DFT results

FeCo2Pt in I-4m2, (100) surface, 5.4 Å film by PET-OMat-S (machine-learned potential) => γ_surf 2.34 J m⁻²
La6In2O in Fm-3m, neutral La-on-In antisite, 36-atom cell by LDA => mean density of states in a window of roughly ±0.4 eV centred on E_F 1.276 states/eV per atom
Sr3LiAu2Sn3 in R32 by GGA-PBEsol => cell volume per atom 26.2 Å³ per atom
AsCTi3 in Cmcm by PBEsol+DMFT => largest long-lived d-shell local moment in the paramagnetic state 0.093 μB, maximum short-time (τ = 0) d-shell moment 1.602 μB, m*/m_band 1.142
SSe5Sn3 in P31m by r²SCAN+D3(BJ) => bulk modulus 33 GPa
PbSe2 in I4/mcm, (100) surface, 6.4 Å slab by HISS+SOC => theoretical VBM–CBM gap 0.35 eV
AlB2 in P6/mmm, substitutional fluorine impurity at the boron site, 1/36 substitution by r²SCAN (remark: doubtful) => substitution energy E_sub 1.07 eV
AuCaCuLa in F-43m, neutral gold monovacancy, 32-atom host supercell, chemical potentials taken from the elemental phases by r²SCAN => formation enthalpy 2.01 eV
CaGaIn6 in P4/mmm, neutral indium monovacancy (site 2 of 2), 32 atoms/cell by r²SCAN => average outward displacement of the defect's nearest neighbors -0.077 angstrom, displacement d_max of the most displaced host atom 0.227 angstrom
AsSc3Te in P2_1/m by GGA-PBEsol (remark: without LO-TO splitting) => top zone-centre optical mode 278 cm-1
I6Li2Se in R-3 by r²SCAN+D4 => theoretical VBM–CBM gap 1.94 eV
BaCu2O2 in I4_1/amd, substitutional rhenium impurity at the copper site, Re doping level: 25% by DD-RSH-CAM => theoretical width of the largest electronic gap close to E_F 2.547 eV, theoretical HOMO-LUMO energy gap ΔE_HL 2.547 eV
IrPTe in P2_1/c by GGA-PBEsol => speed of sound (shear waves, polycrystal) 3.013 km/s, Debye temperature (elastic) 373.7 K
C3Hf2Ta2 in C2/m, (001) surface, 5.3 Å slab by r²SCAN => workfunction 3.88 eV
AuAg3 in C2/m, (010) surface, 7.2 Å film by GGA-PBEsol => mean density of states in a window of roughly ±0.2 eV centred on E_F 0.279 states/eV per atom
Mg3SSe2 in Immm, (001) surface, 11.4 Å slab by r²SCAN => E_vac − E_CBM 3.38 eV